First-principles data

monoclinic ZnLaF5 in #15 | r2SCAN meta-GGA | mean phonon frequency (La): 143 cm-1 | mean phonon frequency (Zn): 194 cm-1 | mean phonon frequency (F): 245 cm-1
rhombohedral Sr6ScAlB6O18 in #148 | r2SCAN meta-GGA | mean phonon frequency (Sr): 141 cm-1 | mean phonon frequency (Sc): 277 cm-1 | mean phonon frequency (Al): 415 cm-1 | mean phonon frequency (B): 901 cm-1 | mean phonon frequency (O): 483 cm-1
rhombohedral BiCa3O6 in #148 | r2SCAN meta-GGA | mean phonon frequency: 284 cm-1 | Debye temperature of the mean phonon frequency: 544 K | widest phonon gap: 62 cm-1 | zero point energy: 52.7 meV/atom | isochoric specific heat at 298 K: 0.493 J/(g K)
PdPtS2 in Pmmm | r2SCAN meta-GGA | mean phonon frequency (Pd): 156 cm-1 | mean phonon frequency (Pt): 123 cm-1 | mean phonon frequency (S): 345 cm-1
Yb2O2(CN2) in P-3m1 | r2SCAN meta-GGA | mean phonon frequency (Yb): 139 cm-1 | mean phonon frequency (C): 853 cm-1 | mean phonon frequency (O): 451 cm-1 | mean phonon frequency (N): 557 cm-1
monoclinic NbBiO4 in #15 | r2SCAN meta-GGA | mean phonon frequency (Bi): 87 cm-1 | mean phonon frequency (Nb): 255 cm-1 | mean phonon frequency (O): 397 cm-1
monoclinic InMg2AgS4 in #8 | r2SCAN meta-GGA | mean phonon frequency (Ag): 68 cm-1 | mean phonon frequency (Mg): 252 cm-1 | mean phonon frequency (In): 121 cm-1 | mean phonon frequency (S): 241 cm-1
PtSiS in Pca21 | r2SCAN meta-GGA | mean phonon frequency (Pt): 142 cm-1 | mean phonon frequency (Si): 370 cm-1 | mean phonon frequency (S): 313 cm-1
μ-phase Fe6Ta7 | r2SCAN meta-GGA | mean phonon frequency (Ta): 129 cm-1 | mean phonon frequency (Fe): 231 cm-1
BaSrNI in R-3m | r2SCAN+rVV10 | mean phonon frequency (Ba): 91 cm-1 | mean phonon frequency (Sr): 118 cm-1 | mean phonon frequency (N): 264 cm-1 | mean phonon frequency (I): 78 cm-1
dravite tourmaline NaMg3Al6Si6O31B3H4 | r2SCAN meta-GGA | mean phonon frequency (O): 537 cm-1
SnTaO3 in C2 | r2SCAN meta-GGA | mean phonon frequency (Sn): 106 cm-1 | mean phonon frequency (Ta): 174 cm-1 | mean phonon frequency (O): 456 cm-1
orthorhombic CdAg2GeTe2Se2 in #42 | r2SCAN+rVV10 | mean phonon frequency: 117 cm-1 | Debye temperature of the mean phonon frequency: 224 K | widest phonon gap: 43 cm-1 | zero point energy: 21.7 meV/atom | isochoric specific heat at 298 K: 0.237 J/(g K)
rhombohedral MgAs2Te4 in #166 | r2SCAN+rVV10 | mean phonon frequency (Mg): 189 cm-1 | mean phonon frequency (As): 112 cm-1 | mean phonon frequency (Te): 92 cm-1
Ca2Nb2O7 in P21 | r2SCAN meta-GGA | mean phonon frequency (Ca): 203 cm-1 | mean phonon frequency (Nb): 256 cm-1 | mean phonon frequency (O): 424 cm-1
trigonal Mg2CaSbAs in #156 | r2SCAN+rVV10 | mean phonon frequency (Ca): 154 cm-1 | mean phonon frequency (Mg): 232 cm-1 | mean phonon frequency (Sb): 112 cm-1 | mean phonon frequency (As): 139 cm-1
Ca2LaInSe4 in P2/m | r2SCAN+rVV10 | mean phonon frequency: 120 cm-1 | Debye temperature of the mean phonon frequency: 231 K | widest phonon gap: 0 cm-1 | zero point energy: 22.4 meV/atom | isochoric specific heat at 298 K: 0.297 J/(g K)
rhombohedral Bi2ZnRb2Cs2 in #166 | r2SCAN+rVV10 | mean phonon frequency (Cs): 49 cm-1 | mean phonon frequency (Rb): 55 cm-1 | mean phonon frequency (Zn): 124 cm-1 | mean phonon frequency (Bi): 57 cm-1
brownmillerite-type GaMnCa2O5 in #62 | r2SCAN+U | mean phonon frequency (Ca): 214 cm-1 | mean phonon frequency (Mn): 283 cm-1 | mean phonon frequency (Ga): 248 cm-1 | mean phonon frequency (O): 396 cm-1
Sr2DyRuO6 in P21/c | r2SCAN meta-GGA | mean phonon frequency (Sr): 126 cm-1 | mean phonon frequency (Dy): 150 cm-1 | mean phonon frequency (Ru): 271 cm-1 | mean phonon frequency (O): 393 cm-1
cubic SiF4 in #217 | r2SCAN+rVV10 | mean phonon frequency (Si): 610 cm-1 | mean phonon frequency (F): 343 cm-1
tetragonal SnBeSb2 in #122 | r2SCAN+rVV10 | mean phonon frequency (Be): 442 cm-1 | mean phonon frequency (Sn): 131 cm-1 | mean phonon frequency (Sb): 122 cm-1
Na2ZnSn2S6 in Fdd2 | r2SCAN+rVV10 | mean phonon frequency (Na): 133 cm-1 | mean phonon frequency (Zn): 146 cm-1 | mean phonon frequency (Sn): 146 cm-1 | mean phonon frequency (S): 234 cm-1
LaBiCu2O2S2 in P4mm | r2SCAN meta-GGA | mean phonon frequency (La): 134 cm-1 | mean phonon frequency (Bi): 99 cm-1 | mean phonon frequency (Cu): 86 cm-1 | mean phonon frequency (O): 375 cm-1 | mean phonon frequency (S): 218 cm-1
triclinic V3Zn2O8 in #1 | r2SCAN+U | mean phonon frequency (Zn): 180 cm-1 | mean phonon frequency (V): 303 cm-1 | mean phonon frequency (O): 461 cm-1
cubic IrCo7 in #225 | r2SCAN meta-GGA | mean phonon frequency (Co): 200 cm-1 | mean phonon frequency (Ir): 142 cm-1
cubic Ni16Mn6Si7 in #225 | r2SCAN meta-GGA | mean phonon frequency (Mn): 159 cm-1 | mean phonon frequency (Ni): 212 cm-1 | mean phonon frequency (Si): 333 cm-1
orthorhombic InS in #58 | r2SCAN meta-GGA | mean phonon frequency (In): 114 cm-1 | mean phonon frequency (S): 240 cm-1
orthorhombic Pb3Li14Rb2O14 in #71 | r2SCAN meta-GGA | mean phonon frequency (Rb): 75 cm-1 | mean phonon frequency (Li): 441 cm-1 | mean phonon frequency (Pb): 137 cm-1 | mean phonon frequency (O): 372 cm-1
rhombohedral BeS in #160 | r2SCAN meta-GGA | mean phonon frequency (Be): 515 cm-1 | mean phonon frequency (S): 297 cm-1
orthoenstatite-type MgGeO3 | r2SCAN meta-GGA | mean phonon frequency (Mg): 321 cm-1 | mean phonon frequency (Ge): 302 cm-1 | mean phonon frequency (O): 487 cm-1
rhombohedral InCdAsS in #160 | r2SCAN+rVV10 | mean phonon frequency (Cd): 95 cm-1 | mean phonon frequency (In): 126 cm-1 | mean phonon frequency (As): 176 cm-1 | mean phonon frequency (S): 236 cm-1